bare W(110) versus amorphous HfO2 with 6.7 OH per nm², initial uptake of ZrCl4 with no inhibitor, precursor at 10 Pa; transition-state theory on optB88-vdW//r2SCAN+rVV10 (no better than guessing on published processes) (remark: r2SCAN+rVV10 missed its lab check on sticking probabilities; first steps on ideal surfaces, not a film's selectivity; one patch of a glass that a learned potential made; this approach missed its lab check on selectivity; uptake on HfO2 may be too high; uptake on W(110) may be too high); log10 of the ratio of the uptake rate on W(110) to that on HfO2 at 150 °C: 0.0; log10 of the ratio of the uptake rate on W(110) to that on HfO2 at 250 °C: 0.0; log10 of the ratio of the uptake rate on W(110) to that on HfO2 at 350 °C: 0.0